Simulation summary

## anatase TiO2 in I41/amd, Ni on Ti's site, charge -1, spin 1/2, about D2d symmetry, nucleus: Ti with 6 O at 1.93 to 2.03 Å, 2.99 Å from the atom with the most spin, mean of 4 alike
hybrid DFT (HSE06) results
remark: hardly checked against measurements for such a metal
principal value of A(⁴⁷Ti) with the smallest magnitude: -0.07 MHz
intermediate-magnitude principal value of the ⁴⁷Ti hyperfine tensor: 0.50 MHz
largest-magnitude principal value of the ⁴⁷Ti hyperfine tensor: 0.58 MHz
core correction A_1c to the isotropic ⁴⁷Ti HFCC: 0.14 MHz

## β-gallium oxide, titanium-fluorine pair (TiGa–FO), charge +1, spin 1/2, on the O site with 3 Ga at a mean 1.91 Å and the Ga site with 6 O at a mean 2.00 Å, about C1 symmetry, nucleus: Ti with 5 O at 1.95 to 2.14 Å and 1 F at 2.14 Å, part of the defect and with the most spin
hybrid DFT (HSE06) results
remark: transition-metal guests' couplings missed their lab check; much of the isotropic part may be the PAW potential's error; the orbital term is left out, and may be large
principal value of A(⁴⁷Ti) with the smallest magnitude: 24.7 MHz
intermediate-magnitude principal value of the ⁴⁷Ti hyperfine tensor: 30.7 MHz
largest-magnitude principal value of the ⁴⁷Ti hyperfine tensor: 81.2 MHz
core correction A_1c to the isotropic ⁴⁷Ti HFCC: 61.6 MHz

## hafnium silicate (HfSiO4) in I4_1/amd, tetragonal, vacancy-titanium pair (VHf–TiHf), charge -1, spin 1/2, about C1 symmetry, nucleus: Ti with 7 O at 1.81 to 2.15 Å, part of the defect, 4.0 Å from the atom with the most spin
hybrid DFT (HSE06) results
remark: transition-metal guests' couplings missed their lab check; this charge is never the stable one
principal value of A(⁴⁷Ti) with the smallest magnitude: 0.05 MHz
intermediate-magnitude principal value of the ⁴⁷Ti hyperfine tensor: 0.06 MHz
largest-magnitude principal value of the ⁴⁷Ti hyperfine tensor: -0.13 MHz
core correction A_1c to the isotropic ⁴⁷Ti HFCC: -0.02 MHz